First-principles data

Al6AsPS4 (space group C2/m, no. 12) / SOGGA11 / atomic volume: 16.9 Å³ per atom
CoFeNi2 (space group P4/mmm, no. 123), biaxial ε_∥ = -1%, (001) plane / OFR2 / atomic volume: 10.5 Å³ per atom
MgTiGa2 (space group P4/mmm) / MS-B86bl / atomic volume: 16.5 Å³ per atom
AsNO (space group P32, no. 145) / MS1 / atomic volume: 13.5 Å³ per atom